Computed values

At the PBE0-D3(BJ)/SMD//B3LYP-D4 level, Ge–Si scission in SiGe by F⁻(aq) with NH₄⁺(aq) (cluster model: Ge(SiH₃)₂(OH)-SiH₃) (3 further explicit waters, etchant at 1 mol/L, its parts already together, direct path with no adduct) (remark: this method missed its lab check; rough, as its top isn't a saddle; ωB97M-V's barriers for Ge and SiGe are far above those from measured etch rates) shows an activation free energy at 25 °C (largest rise from the reactants or any earlier minimum) of 148.6 kJ/mol and a decadic logarithm of the Eyring–Polanyi rate per bond in s⁻¹ at 25 °C with the pre-formed etchant complex at 1 mol dm⁻³ of -13.2.
At the r2SCAN ΔSCF on r2SCAN+rVV10 geometries level, a surface O atom (bonded to H and Si, and to In of the adsorbate; donating an H bond to N; level with the adsorbate-free surface's top heavy atom) beside intact adsorbed InMe3 on OH/NH-terminated β-Si₃N₄(0001) with 6.0 OH nm⁻² and 6.0 NH nm⁻² (coverage 0.67 per nm²) (remark: its lab check passed, but had no case like this; the surface is metastable, as it has a lower form) shows an O 1s binding energy (referenced to the vacuum level of the adsorbate-free surface, calibrated to one measured line) of 538.06 eV.
According to HSE, Zn on Al's site next to interstitial H in alpha-Al2O3 (R-3c) (charge +2, spin 1, about C1 symmetry, nucleus: H with 1 O at 0.99 Å, part of the defect, 2.93 Å from the atom with the most spin) has a ¹H HFC Axx (principal value of smallest magnitude) of -1.51 MHz, an intermediate-magnitude principal value of the ¹H hyperfine tensor of -3.60 MHz and a ¹H principal hyperfine coupling constant (largest in magnitude) of 4.20 MHz.
At the PBEsol on HSE06 geometries level, a niobium substitutional on zirconium adjacent to a gallium substitutional on zirconium in monoclinic ZrO₂ (charge -1, spin 1/2, about C1 symmetry, nucleus: Zr with 7 O at 2.06 to 2.27 Å, 3.43 Å from the atom with the most spin) (remark: hardly checked against measurements for such a metal; the isotropic part lacks core polarization) shows a ⁹¹Zr anisotropic hyperfine coupling constant b (A∥ = a + 2b) of 0.81 MHz.
According to r2SCAN+rVV10//rev-vdW-DF2, Mo((CH₃)₃CN)2Cl₂(ads) → Mo((CH₃)₃CN)2Cl(ads) + Cl(ads) on the Mo(110) surface precovered with 11.4 Si atoms per nm² (1.75 nm² cell) (remark: the same calculation in rev-vdW-DF2 missed its lab check on clean surfaces' barriers; the surface itself rearranges; an adsorbed state may be short-lived) has an activation energy from the adsorbed reactant of 0.32 eV.
According to r2SCAN-D4/SMD//B3LYP-D4, the cleavage of the Hf–O bond by H₃PO₄ in water for the Hf(OH)₂F-OHf(OH)₃ cluster model of HfO₂ (3 further explicit waters, etchant at 1 mol/L, a path on which the metal first binds the new group) (remark: this method missed its lab check; the metal has fewer neighbors than in many solids, so may react far more easily than its film; the metal may hold too few waters; ωB97M-V's barriers on metals are below measured ones; forms with a further bridge, which can be much lower, were left out) has an activation free energy at 25 °C (largest rise from the reactants or any earlier minimum) of 43.4 kJ/mol and a log₁₀(k_TST/s⁻¹) per bond (25 °C, [etchant] = 1 M) of 5.2.
At the harmonic transition-state theory on r2SCAN+rVV10//rev-vdW-DF2 level, the reaction ScCp3* → ScCp2* + (Cp)* on Al/Sc-terminated Al3Sc(111) precovered with 6.9 H per nm² (2.03 nm² cell) (remark: the same calculation in rev-vdW-DF2 missed its lab check on clean surfaces' barriers; the surface itself rearranges; the search may have missed a lower arrangement of the layer; only an estimate, as no saddle converged; may be too fast, as any rise to the separated fragments isn't counted) shows a log10 of the forward rate coefficient in s⁻¹ at 200 °C of 9.4, a log10 of the forward rate coefficient in s⁻¹ at 300 °C of 9.9 and a log10 of the forward rate coefficient in s⁻¹ at 400 °C of 10.3.
At the LAK ΔSCF on r2SCAN geometries level, a hydroxyl's O at interstitial H (charge -1; with two electrons trapped on metals) in amorphous In-Zn-O with In:Zn = 1:1 (remark: a learned potential made the glass; without the cell's charged background, about 0.2 eV higher per unit of positive charge; most sites may ionize in a larger cell; some sites aren't minima in HSE06; most sites include a lasting rearrangement of the glass; most sites are probably less stable than at charge +1) shows a ΔEB(O 1s) averaged over the 3 sites with a first coordination shell of 1 In and 2 Zn, measured from the mean O value in the film without defects of 1.14 eV and a mean O 1s binding energy of the 4 sites bound to 3 Zn minus that of all O atoms in the defect-free film of 1.39 eV.